{"formula": "Sc-Ni-Zn compound Sc3Ni2Zn", "sg": "P4/mmm", "xc": "PBEsol+DMFT", "largest lasting magnetic moment of any d shell in the paramagnetic regime [μB]": 0.067, "largest instantaneous d-electron local moment [μB]": 1.014, "effective mass enhancement": 1.106}
{"formula": "barium ruthenium antimonide (BaRu2Sb2)", "sg": "I4/mmm", "xc": "PBEsol+DMFT", "largest lasting magnetic moment of any d shell in the paramagnetic regime [μB]": 0.034, "largest instantaneous d-electron local moment [μB]": 1.435, "effective mass enhancement": 1.119}
{"formula": "silver vanadium telluride (Ag3VTe4)", "sg": "P-43m", "xc": "PBEsol+DMFT", "largest lasting magnetic moment of any d shell in the paramagnetic regime [μB]": 0.158, "largest instantaneous d-electron local moment [μB]": 1.858}
{"formula": "hafnium titanium silicide (HfTiSi)", "sg": "P4/nmm", "case": "+0.8% strain applied along the [110] axis", "xc": "PBEsol+DMFT", "largest lasting magnetic moment of any d shell in the paramagnetic regime [μB]": 0.277, "largest instantaneous d-electron local moment [μB]": 1.652, "effective mass enhancement": 1.225}
{"formula": "Ge1 Hf1 Si3 Ti1", "sg": "C2", "xc": "PBEsol+DMFT", "largest lasting magnetic moment of any d shell in the paramagnetic regime [μB]": 0.043, "largest instantaneous d-electron local moment [μB]": 1.621, "effective mass enhancement": 1.059}
{"formula": "iron gallium carbide (Fe2GaC)", "sg": "C2/m", "xc": "PBEsol+DMFT", "remark": "not the ground state", "largest lasting magnetic moment of any d shell in the paramagnetic regime [μB]": 0.698, "largest instantaneous d-electron local moment [μB]": 1.837, "effective mass enhancement": 2.085}
{"formula": "C6 Si2 V1 W3", "sg": "P3m1", "case": "under an applied pressure of 5 GPa", "xc": "PBEsol+DMFT", "largest lasting magnetic moment of any d shell in the paramagnetic regime [μB]": 0.204, "largest instantaneous d-electron local moment [μB]": 1.705, "effective mass enhancement": 1.061}
{"formula": "Ti-Cu-Al compound TiCu4Al", "sg": "Cmmm", "xc": "PBEsol+DMFT", "largest lasting magnetic moment of any d shell in the paramagnetic regime [μB]": 0.155, "largest instantaneous d-electron local moment [μB]": 1.662, "effective mass enhancement": 1.141}
{"formula": "V2S3Se", "sg": "Pm", "case": "on the lattice of Mo2S3Se", "xc": "PBEsol+DMFT", "largest lasting magnetic moment of any d shell in the paramagnetic regime [μB]": 0.501, "largest instantaneous d-electron local moment [μB]": 1.821, "effective mass enhancement": 1.498}
{"formula": "palladium indium tin selenide (Pd3InSnSe2)", "sg": "R-3m", "xc": "PBEsol+DMFT", "largest lasting magnetic moment of any d shell in the paramagnetic regime [μB]": 0.028, "largest instantaneous d-electron local moment [μB]": 0.758, "effective mass enhancement": 1.025}
{"formula": "Pd-Ag-Au-In compound Pd6AgAu3In2", "sg": "Cm", "xc": "PBEsol+DMFT", "largest lasting magnetic moment of any d shell in the paramagnetic regime [μB]": 0.011, "largest instantaneous d-electron local moment [μB]": 0.651, "effective mass enhancement": 1.017}
{"formula": "Fe-Co compound Fe2Co", "sg": "P-3m1", "case": "under biaxial strain of +3% in the (0001) plane", "xc": "PBEsol+DMFT", "largest lasting magnetic moment of any d shell in the paramagnetic regime [μB]": 2.370, "largest instantaneous d-electron local moment [μB]": 2.656}
{"formula": "YCoSi2", "sg": "Cmcm", "xc": "PBEsol+DMFT", "largest lasting magnetic moment of any d shell in the paramagnetic regime [μB]": 0.192, "largest instantaneous d-electron local moment [μB]": 1.363, "effective mass enhancement": 1.257}
{"formula": "orthorhombic molybdenum monoboride", "xc": "PBEsol+DMFT", "largest lasting magnetic moment of any d shell in the paramagnetic regime [μB]": 0.076, "largest instantaneous d-electron local moment [μB]": 1.718, "effective mass enhancement": 1.087}
{"formula": "Co-Pt-Ni compound CoPtNi2", "sg": "F222", "xc": "PBEsol+DMFT", "largest lasting magnetic moment of any d shell in the paramagnetic regime [μB]": 1.427, "largest instantaneous d-electron local moment [μB]": 1.835, "effective mass enhancement": 2.809}
{"formula": "MnScAlS2Se2", "sg": "P1", "xc": "PBEsol+DMFT", "largest lasting magnetic moment of any d shell in the paramagnetic regime [μB]": 4.790, "largest instantaneous d-electron local moment [μB]": 4.812}